With DFT (r2SCAN), we obtain for NbRe2B in Cmcm a shear modulus of 184 GPa and a Young's modulus of 464 GPa.
With r²SCAN+rVV10, we obtain for Ag2GeBr6 in R-3 a magnetic moment of 0.0 μB/atom.
With HSEsol, we obtain for In4SnTeBr4 in Imm2 a magnetic moment of 0.0 μB/atom.
Calculations on Cu2ZnTiSe4 in I-4 with r²SCAN+rVV10 yield a volume of 22 Å³/atom.
With r²SCAN+U, we obtain for Na3VNF5 in P-1 a formation energy of -2.7 eV/atom.
With rev-vdW-DF2, we obtain for BiIrS3 in R-3 a volume of 22 Å³/atom.
Calculations on Zr6N6I3Cl5 in P1 with hybrid DFT (HSE06) yield a calculated band gap of 1.8 eV.
Calculations on Ba3Ga3Al2Si in P-6m2 with DFT (r2SCAN) yield a formation energy of -0.5 eV/atom.
Calculations on KFe2Te2 in Cmmm with DFT (r2SCAN) yield a density of 5.12 g/cm³, an energy above competing phases of 45 meV/atom and a cohesive energy of 3.40 eV/atom.
Calculations on Tb5O4(SeO3)2Cl3 in C2/m with hybrid DFT (HSE06) (remark: 4f levels left out) yield a calculated band gap of 5.6 eV.
With DFT (PBE), we obtain for antifluorite Rb2Te in Fm-3m a volume of 53 Å³/atom.
Calculations on KCr(SO4)2 in P-3 with r²SCAN+U fit to orders yield a magnon bandwidth by the fit to orders of 2 meV, a Curie-Weiss temperature by the fit to orders of 9 K and a spin-wave stiffness by the fit to orders of 1 meV Å².
Calculations on Nd3Pd3Bi4 in I-43d with DFT (r2SCAN) yield a density of 10.22 g/cm³, an energy above competing phases of 72 meV/atom and a states at Fermi level of 0.66 per eV per atom.
With DFT (r2SCAN), we obtain for BaY2PtO5 in P4/mbm a volume of 14 Å³/atom.
With DFT (PBE), we obtain for Na4WO5 in I4 a density of 4.46 g/cm³, an energy above competing phases of 13 meV/atom and a cohesive energy of 4.80 eV/atom.
With r²SCAN+U, we obtain for Li2Co2GeO5 in P-1 a volume of 9 Å³/atom.
Calculations on TlCrS2 in R3m with HSE06+D3 yield a formation energy of -0.9 eV/atom.
With DD-r²SCANH, we obtain for BeCN2 in R3m a calculated band gap of 5.5 eV.
Calculations on PtSeS in Pc with hybrid DFT (HSE06) yield a calculated band gap of 2.1 eV.
Calculations on TlCdO2Cl in R-3m with rev-vdW-DF2 yield a magnetic moment of 0.0 μB/atom.
Calculations on WFe2 Laves phase with DFT (PBE) yield a density of 13.37 g/cm³, an energy above competing phases of -13 meV/atom, a cohesive energy of 6.11 eV/atom and a states at Fermi level of 0.91 per eV per atom.
With DFT (r2SCAN), we obtain for Ti2Ni2InSb in R3m a volume of 17 Å³/atom.
Calculations on ScMgFe3Co in R3m with DFT (r2SCAN) yield a magnetic moment of 1.3 μB/atom.
With hybrid DFT (HSE06), we obtain for PtRuTe4 in Pmn2_1 a calculated band gap of 0.0 eV.
Calculations on NaBrF2 in C2/m with DFT (r2SCAN) yield a shear modulus of 8.7 GPa and a Young's modulus of 24 GPa.
Calculations on LuTeBr in Pmmn with r²SCAN+rVV10 yield a magnetic moment of 0.0 μB/atom.
With DFT (r2SCAN), we obtain for CuMg2O3 in C2/c a largest altermagnetic splitting of 0.34 eV, a mean altermagnetic splitting of 0.090 eV and a lead of the best altermagnetic order over the best other of 0.1 meV per magnetic atom.
Calculations on HfN in Pm-3m with DFT (r2SCAN) yield a density of 11.19 g/cm³, an energy above competing phases of 1071 meV/atom, a cohesive energy of 6.42 eV/atom and a states at Fermi level of 0.67 per eV per atom. As measured, HfN (NaCl type, Fm-3m) has a density of 13.6 g/cm³ and a cohesive energy of 8.03 eV per atom.
Calculations on NaBa2AgH6 in Fm-3m with hybrid DFT (HSE06) yield a calculated band gap of 1.8 eV.
Calculations on RbMn2P2H in Cmcm with DFT (r2SCAN) yield a largest atomic moment of 3.70 μB, a magnetisation of 0.00 T and a lead of parallel spins over the best other order of -523.6 meV per magnetic atom.
With DFT (r2SCAN), we obtain for YFe4Ge2 in P4_2/mnm a density of 7.14 g/cm³, a cohesive energy of 4.64 eV/atom and a states at Fermi level of 0.505 per eV per atom.
With r²SCAN+rVV10, we obtain for AuTaF8 in P-1 a volume of 14 Å³/atom.